Calculated properties

With PBE0-D3(BJ), we obtain for the gas-phase reaction SiH3Me + H2O → SiH2Me(OH) + H2 a reaction enthalpy at 298 K of -71.8 kJ/mol and a reaction entropy ΔS_r (298 K, 1 bar) of -18 J/(mol K).

Calculations on the reaction CHCCHCHCC* → CHCCH* + CHCC* on Si-terminated PtSi(011) (axes b < a < c) with rev-vdW-DF2 yield a r‡(C–C), breaking bond of 2.29 Å, a rigid-slab imaginary frequency at the first-order saddle point, given as a positive number of 367 cm⁻¹, a net Bader charge of the adsorbate at the transition state of -2.00 e and a ZPE difference between transition state and initial state of -0.14 eV.

With DFT-r2SCAN, we obtain for monoclinic (P21/c) HfO2 with Si on 3.12% of the cation sites (stress-free, one quasi-random Hf31SiO64 cell) (remark: not checked against measurements) an energy relative to the polar orthorhombic Pca2_1 phase of -59.4 meV per formula unit.

With DFT-r2SCAN, we obtain for the H interstitial paired with Al replacing Hf (H_i–Al_Hf) in ordered Hf0.5Zr0.5O2 (Pc) (polar orthorhombic phase, Hf and Zr in alternate (001) planes, charge -2, C1 symmetry, local vibrational mode: the highest of 3) a H→D isotope shift of the defect's harmonic vibrational frequency of -440.5 cm⁻¹ and a ratio of harmonic wavenumbers before and after replacing the H atom in the defect with deuterium of 1.397.